Formula & Symmetry & Case & Functional & Direction-averaged hole mass m$_h$ (harmonic mean) [mₑ] & Strain energy per atom [meV atom⁻¹] & σ (uniaxial, tension positive) [GPa] \\
\hline
α-Hg2MoO4 & C2/c & +2.4% uniaxial strain along [001] & rev-vdW-DF2 & 0.562 & 1.632 & 1.449 \\